We ran DFT (PBE) on a (11-20)-oriented surface of KScSTe (R3m, rhombohedral) (4.1-Å-thick slab) and found that its calculated lowest direct band-gap energy E_dir is 2.136 eV.